DFT results

trigonal Cd$_{4}$HgZnS$_{6}$ (P3m1), on the lattice of Cd4HgZnSe6 by Stillinger-Weber (force field) (remark: without LO-TO splitting) -> highest Γ-point phonon frequency 385 cm^-1
rhombohedral ordered In$_{0.75}$Ga$_{0.25}$As$_{0.75}$Sb$_{0.25}$ (R3m) by PBEsol (remark: without LO-TO splitting) -> highest Γ-point phonon frequency 244 cm^-1
cubic TiRu$_{3}$B (Pm$\bar{3}$m) by SevenNet-0 (machine-learned potential) (remark: without LO-TO splitting) -> highest Γ-point phonon frequency 516 cm^-1
trigonal ordered Cd$_{0.75}$Zn$_{0.25}$S$_{0.5}$Te$_{0.5}$ (P3m1), at 1.5 GPa by PET-MAD-S 1.6 (machine-learned potential) (remark: without LO-TO splitting) -> highest Γ-point phonon frequency 311 cm^-1
trigonal In$_{5}$AlAs$_{3}$Bi$_{3}$ (P3m1), -1% uniaxial strain along [11-20] by PET-OMat-S+D3(BJ) (machine-learned potential) (remark: without LO-TO splitting) -> highest Γ-point phonon frequency 340 cm^-1
Ca2Sn3O8 (C2/m), at 15 GPa by PBEsol (remark: without LO-TO splitting) -> highest Γ-point phonon frequency 672 cm^-1
rhombohedral PdZrF$_{6}$ (R$\bar{3}$) by r2SCAN (remark: without LO-TO splitting) -> highest Γ-point phonon frequency 638 cm^-1
wurtzite-derived Zn$_{2}$PN$_{3}$, -1% uniaxial strain along [100] by r2SCAN (remark: without LO-TO splitting) -> highest Γ-point phonon frequency 999 cm^-1
LiMgP (R-3m) by PET-OMAD-S+D3(BJ) (machine-learned potential) (remark: without LO-TO splitting) -> highest Γ-point phonon frequency 399 cm^-1
tetragonal SrMgAl$_{3}$ (I$\bar{4}$m2) by r2SCAN (remark: without LO-TO splitting) -> highest Γ-point phonon frequency 349 cm^-1
tetragonal CaAu$_{2}$InS$_{4}$ (I$\bar{4}$2m) by PBEsol (remark: without LO-TO splitting) -> highest Γ-point phonon frequency 316 cm^-1
trigonal MgYNi$_{2}$Bi$_{2}$ (P$\bar{3}$m1) by r2SCAN (remark: without LO-TO splitting) -> highest Γ-point phonon frequency 239 cm^-1